Within r2SCAN ΔSCF on r2SCAN+rVV10 geometries, a Cl atom (bonded to 3 W of the surface) of the adsorbed product of the step SiH2Cl2 → SiH2Cl* + Cl* on bare W(110) surface (surface coverage 0.88 nm⁻²) (remark: its lab check passed, but had no case like this; the product may have lower forms) is found to have a Cl 2p3/2 BE (vs. E_F, one-point calibration to experiment) of 199.63 eV.
Within r2SCAN+rVV10, a free-standing (001) film of 6 cation layers cut from monoclinic (P21/c) ZrO2 (in-plane lattice relaxed, with areas as cut, bare) (remark: not checked against measurements; the film left that phase as it relaxed, and what it became depends on the search) is found to have a surface excess energy per unit area relative to the parent crystal, averaged over both sides of 1.338 J/m², an E_rel (reference: bulk monoclinic P21/c) of 373.7 meV per cation and an abs(E_vac(top face) − E_vac(bottom face)) of 0.00 eV.
Within r2SCAN+rVV10, one Zr atom on a free-standing pristine HfS2 monolayer with the octahedral 1T structure (at the site where it adsorbs) (remark: this method missed its lab check) is found to have a distance from the sheet's mid-plane of 2.47 Å.
An O atom (bonded to 2 In and 1 Zn; 3.37 Å from the defect) at interstitial H (charge -1; as a hydroxyl; nearest metals Zn at 2.3 Å, In at 2.5 Å, Zn at 2.5 Å, In at 2.6 Å and Ga at 2.7 Å) in amorphous multicomponent oxide with In, Ga and Zn cations in a mole ratio of 2:1:2 was studied in HSE06 on r2SCAN geometries (remark: such values missed their lab check; a learned potential made the glass; it may ionize in a larger cell; metals trap two of the electrons, and in HSE06 such forms are almost never as stable as charge +1; includes a lasting rearrangement of the glass), where its C_Q (e²qQ/h) of ¹⁷O equals -2.21 MHz.
Within r²SCAN, an O atom (bonded to 3 In and 1 Zn; 2.89 Å from the defect) at interstitial H (charge -1; as H on metal; nearest metals In at 1.9 Å, In at 2.1 Å, In at 3.6 Å, In at 3.7 Å and In at 3.8 Å) in amorphous In-Zn-O with In:Zn = 2:1 (remark: such values missed their lab check; a learned potential made the glass; usually not the lowest form at this charge; the sign means little, as η is near 1) is found to have a C_Q (e²qQ/h) of ¹⁷O of -2.85 MHz and a η (EFG) of 1.
breakdown of RhH(PF3)2 already adsorbed on Al/Rh-terminated RhAl(110) into RhH(PF3)* and PF3* was studied in harmonic transition-state theory on RPBE//rev-vdW-DF2 (remark: no saddle, as the path falls straight to the products), where its log10 of the rate constant of the forward reaction in s⁻¹ at 200 °C equals 6.3, its log10 of the rate constant of the forward reaction in s⁻¹ at 300 °C equals 7.5, its log10 of the rate constant of the forward reaction in s⁻¹ at 400 °C equals 8.4 and its 300 °C reverse rate constant per site at unit coverages, log10(k/s⁻¹) equals 3.8.
Within LAK on r2SCAN geometries, ZnO (P63mc) with Ca on 2.78% of the Zn sites (1.2×10²¹ cm⁻³) (periodic array of neutral dopants, at the undoped r2SCAN lattice, no spin-orbit coupling) (remark: not checked against measurements) is found to have a dopant scattering strength for electrons 1.05 eV from the band edge at scattering vector 0.60 Å⁻¹, as rms matrix element times cell volume of 43 eV Å³.
Within DLPNO-CCSD(T)/CBS//B3LYP-D4 plus ωB97M-V/SMD solvation, the aqueous cleavage of the Si-Si bond of Si(NH2)3-SiH3 (a cluster model of silicon-rich nitride) by HF (3 added explicit waters, c(etchant) = 1 mol/L, along the associative path) (remark: this method missed its lab check) is found to have a free energy of the pre-reaction complex with respect to the isolated reactants at 25 °C of 9.7 kJ/mol, a ΔG‡(TS1) vs. separated reactants (Si–O formation, 25 °C) of 29.5 kJ/mol, a relative free energy ΔG of the adduct IM1 at 25 °C (separated reactants taken as zero) of 4.5 kJ/mol, a ΔG‡ of TS2 (2 H transfers) measured from the separated reactants at 25 °C of 26.0 kJ/mol, a Gibbs free energy change from the separated reactants to the second intermediate, an adduct, at 25 °C of -4.9 kJ/mol and a Gibbs free energy of TS3 (2 H transfers) relative to the separated reactants at 25 °C of 13.1 kJ/mol.
A Sb substitutional on Al (SbAl) in alpha-alumina (q = +2) was studied in HSE, where its d(Sb–O) for the 3 closest O atoms equals 1.92 Å, its harmonic antimony–oxygen stretch constant for the 3 closest oxygen atoms equals 18.9 eV/Å², its d(Sb–O) for the 4th–6th nearest O atoms equals 1.99 Å and its Sb–O stretching force constant for the 4th to 6th nearest O atoms equals 11.4 eV/Å².
the reaction Mo((CH3)3CNH)(NH2)* → Mo((CH3)3CNH2)(NH)* on Mo/N-terminated β-Mo2N(001) was studied in harmonic transition-state theory on rev-vdW-DF2 (remark: this method missed its lab check on barriers), where its log10(k_rev/s⁻¹) at 300 °C equals 4.2.
A C atom (bonded to H, 2 C and Ru; one of 9 alike) of intact adsorbed RuCp2 on HfO2(-111) (monoclinic, hydroxylated, 2.3 terminal OH nm⁻² + 2.3 bridging OH nm⁻²) (surface coverage 0.76 nm⁻²) was studied in PBEsol ΔSCF on r2SCAN+rVV10 geometries (remark: its lab check passed, but had no case like this), where its C 1s core-level binding energy (CLBE, from the surface's pre-adsorption vacuum level, aligned to one measured peak) equals 289.67 eV.
Within rev-vdW-DF2, the reaction RuCp(CO)* → Ru(Cp)* + CO* on Ru(10-15) (remark: this method puts whole depositions too far uphill) is found to have a reaction energy at infinite separation of the adsorbed species of -0.18 eV.